DFT results

Q: What does r²SCAN, from the optical spectrum give for Mg2Zr6CN7 (Fm-3m)?
A: The Drude plasma energy ħω_p is 5.45 eV.

Task: estimate the r²SCAN, from the optical spectrum result for Zr3GeO (Cmcm).
Answer: Drude plasma energy ħω_p 3.01 eV

Task: estimate the r²SCAN, from the optical spectrum result for K6AlO3 (P-1).
Answer: Drude plasma energy ħω_p 2.41 eV

Q: What does r²SCAN+rVV10, from the optical spectrum give for ScNi (Pm-3m)?
A: The Drude plasma energy ħω_p is 6.63 eV.

Task: estimate the r²SCAN, from the optical spectrum result for Zr<sub>7</sub>B<sub>2</sub>N<sub>6</sub> (P-3m1).
Answer: Drude plasma energy ħω_p 5.93 eV

Q: What does r²SCAN, from the optical spectrum give for delta-TaN?
A: The Drude plasma energy ħω_p is 10.99 eV.

Q: What does r²SCAN, from the optical spectrum give for Nd<sub>3</sub>CaTe<sub>4</sub> (Cmmm)?
A: The Drude plasma energy ħω_p is 4.35 eV.

Task: estimate the r²SCAN, from the optical spectrum result for GaIn<sub>2</sub>Pd<sub>2</sub> (P-3m1).
Answer: Drude plasma energy ħω_p 5.65 eV

Q: What does r²SCAN, from the optical spectrum give for Al<sub>2</sub>Pd<sub>2</sub>Sr (P4/nmm)?
A: The Drude plasma energy ħω_p is 5.02 eV.

Q: What does r²SCAN, from the optical spectrum give for Ba3FeWMoO9 (P4mm) (wavelength: 555, thickness: 200)?
A: The Drude plasma energy ħω_p is 2.43 eV.

Q: What does r²SCAN, from the optical spectrum give for CdIn (Cmcm)?
A: The Drude plasma energy ħω_p is 8.20 eV.

Q: What does r²SCAN, from the optical spectrum give for VTa<sub>3</sub>Sr<sub>4</sub>O<sub>12</sub> (R-3)?
A: The Drude plasma energy ħω_p is 1.94 eV.